Simulation summary

| compound | symmetry | case | method | remark | theoretical band gap [eV] | measured |
|---|---|---|---|---|---|---|
| Sn5Ge3O8 | P4mm | -2.4% biaxial strain in the (001) plane | HSE06@PBE | - | 0.73 | - |
| C2H8FN4O4P | Cc, #9 | uniaxially strained by -0.5% along [001] | HSE06+D3 | - | 6.69 | - |
| La8W2Te4SeS | C2/m, #12 | - | hybrid DFT (HSE06) | - | 0.00 | - |
| CrPt4CoP | P4/mmm, #123 | - | DFT (r2SCAN) | - | 0.00 | - |
| SrZrTeO6 | P312, #149 | - | GW (G0W0@LDA) | - | 4.97 | - |
| Mg3ZnV2O8 | R-3m, #166 | +2.4% strain along [0001], no Poisson relaxation | hybrid DFT (HSE06) | - | 0.00 | - |
| RbScGaF7 | Amm2 | - | revTPSS | - | 5.11 | - |
| WVO4 | I4_1md, #109 | uniaxially strained by -1.5% along [100] | TASK | - | 0.00 | - |
| Hf3Si2GeN8 | Cm, #8 | at a pressure of 10 GPa | LAK | - | 1.49 | - |
| LuZrNO2 | I2_12_12_1, #24 | at a pressure of 8 GPa | hybrid DFT (HSE06) | - | 3.48 | - |
| MgZn3Se4 | C2/m | on the lattice of MgCd3Se4 | hybrid DFT (HSE06) | - | 1.65 | - |
| C6H6IP | P21/m | - | HSE03 | - | 3.40 | - |
| NiCu2Sn4 | R-3m, #166 | biaxial ε∥ = -3%, (0001) plane | DFT-PBEsol | - | 0.00 | - |
| ZrV2SnSe8 | P-3m1 | no spin | DFT (LDA) | - | 0.00 | - |
| C11H17NO3 | P1, #1 | uniaxially strained by +0.75% along [001] | r²SCAN+D3(BJ) | - | 4.61 | - |
| rock-salt CdS | Fm-3m, #225 | - | hybrid DFT (HSE06) | - | 1.23 | CdS (wurtzite, P63mc): band gap 2.41 eV (300 K) |
| PbMn2SeTe2 | P3m1 | - | DFT (LDA) | not the ground state | 0.00 | - |
| Ti4Ru6Bi2SbAs | Cm | -3% biaxial strain in the (001) plane, other dimensions held | DFT-PBEsol | doubtful: the gap is so narrow that the bands may be crossed or inverted | 0.09 | - |
| ZrTaNb | P3m1, #156 | - | sX-LDA | - | 0.00 | - |
| C6H10Cl4N4Pt | P-1 | at 1.5 GPa | M05 | - | 5.15 | - |
| WCd12 | Im-3 | - | DFT (r2SCAN) | - | 0.00 | - |
| Sc2PbSb | Cmcm, #63 | - | hybrid DFT (HSE06) | - | 0.00 | - |
| CrPt5P | P4/mmm, #123 | collinear AFM, moments changing sign from one (100) plane to the next | DFT (LDA) | - | 0.00 | - |
| Ce2Ir3PdSi4 | P-4m2, #115 | - | DFT-PBEsol | - | 0.00 | - |